DFT results

r2SCAN+rVV10 predicts that Nb_Mo + H adatom pair in a suspended 2H-MoSe2 monolayer (remark: the same atoms are lower as another defect; not checked against measurements) has a binding energy (positive if they attract) (between neutral defects) of 1.29 eV.
rev-vdW-DF2 predicts that a vacancy of Te beside a vacancy of Te in the same plane in free-standing monolayer 2H-WTe2 (remark: not checked against measurements) has a binding energy (positive if they attract) (between neutral defects) of 0.07 eV.
DFT (PBEsol) gives Zr–vacancy pair on the Si sublattice in ZrSi (Cmcm) (remark: not checked against measurements) a binding energy (positive if they attract) (Si vacancy and Zr on Si's site) of 1.75 eV.
RPBE predicts that Lu on Al's site paired with one Al vacancy in Al2Lu (Fd-3m) (remark: not checked against measurements) has a binding energy (positive if they attract) (Al vacancy and Lu on Al's site) of 0.30 eV.
hybrid DFT (HSE06) gives a vacancy of Se beside a vacancy of Se across the layer in free-standing monolayer SnSe (puckered) (remark: depends on the cell's size; not checked against measurements) a binding energy (positive if they attract) (between neutral defects) of 0.53 eV.
rev-vdW-DF2 gives O on Se's site beside O on Se's site in the same plane in free-standing monolayer 2H-WSe2 (remark: not checked against measurements) a binding energy (positive if they attract) (between neutral defects) of -0.06 eV.
DFT (r2SCAN) gives Si–vacancy pair on the Rh sublattice in Rh2Si (Pnma) (remark: not checked against measurements) a binding energy (positive if they attract) (Rh vacancy and Si on Rh's site) of 0.31 eV.
DFT (PBEsol) predicts that Al–vacancy pair on the Pd sublattice in Pd2Al3 (P-3m1) (remark: not checked against measurements) has a binding energy (positive if they attract) (Pd vacancy and Al on Pd's site) of 0.21 eV.
DFT (r2SCAN) gives V_Ni-V_Al divacancy in Ni5Al3 (Cmmm) (in the setting with a < b) (remark: not checked against measurements) a binding energy (positive if they attract) (Al vacancy and Ni vacancy) of -0.01 eV.
RPBE gives Ni-Si divacancy in NiSi2 (Fm-3m) (remark: not checked against measurements; which defect holds an off-stoichiometry is unsure) a binding energy (positive if they attract) (2 × Si vacancy and Si on Ni's site) of 0.80 eV.
hybrid DFT (HSE06) gives Cr_Mo + H adatom pair in a suspended 2H-MoS2 monolayer (remark: not checked against measurements) a binding energy (positive if they attract) (between neutral defects) of 1.11 eV.
RPBE predicts that Al–vacancy pair on the Cu sublattice in Cu3Al (Pmmn) (in the setting with a < b) (remark: not checked against measurements) has a binding energy (positive if they attract) (Cu vacancy and Al on Cu's site) of 0.03 eV.